DFT results

At the r2SCAN meta-GGA level, KCaCuF6 (Imma) shows a magnitude of e²qQ/h at the Ca site of 4.34 MHz, a highest Ca NQR frequency of 0.836 MHz, a principal EFG component Vzz at the Cu site of 8.06 ×10²¹ V/m², an asymmetry parameter of the electric field gradient at Cu of 0.04, a magnitude of e²qQ/h at the Cu site of 42.9 MHz and a highest Cu NQR frequency of 21.4 MHz.

At the r2SCAN meta-GGA level, CeZnGeO (P4/nmm) shows a magnetization M of 0.00 μB/atom.

At the r2SCAN meta-GGA level, Zr5C4N (R-3m) shows a bulk resistivity times mean free path along the axis where the product is largest of 33.1 ×10⁻¹⁶ Ω m².

According to r2SCAN meta-GGA, La3IrPt2Ga3 (P-62m) has an E_form of -1.03 eV per atom.